Calculated properties

| compound | symmetry | system | theory | result |
|---|---|---|---|---|
| Cu13O12Si12 | C222, orthorhombic | ISPIN = 1 | r²SCAN | density ρ 4.51 g/cm³; cohesive energy 5.19 eV/atom; DOS at EF 0.149 per eV per atom |
| Mg3Sb4ScTi | P3, trigonal | - | r2SCAN+rVV10 | density ρ 4.58 g/cm³; formation energy with respect to competing phases 58 meV atom⁻¹; cohesive energy 3.46 eV/atom; DOS at EF 0.16 per eV per atom |
| As2Be2Cl3Li9O2 | I4/mmm, tetragonal | - | SCAN | B0 49 GPa |
| LiMgN5Ta2Zn | Cc, monoclinic | - | r²SCAN | density ρ 6.82 g/cm³; formation energy with respect to competing phases 48 meV atom⁻¹; cohesive energy 5.53 eV/atom |
| Sc3Se4 | C2/m, monoclinic | - | r2SCAN+rVV10 | net magnetization 0.00 Bohr magnetons per atom |
| AlCrFO4 | Pnnm, orthorhombic | - | r2SCAN+rVV10 | V/N 14.3 Å³/atom |
| Ba2PtSiO6 | R-3m | - | r²SCAN | density ρ 7.62 g/cm³; formation energy with respect to competing phases 171 meV atom⁻¹; cohesive energy 5.47 eV/atom |
| CrFe5N2Ti6 | Imma, orthorhombic | - | r²SCAN | density ρ 6.23 g/cm³; formation energy with respect to competing phases 50 meV atom⁻¹; cohesive energy 5.28 eV/atom; DOS at EF 0.37 per eV per atom |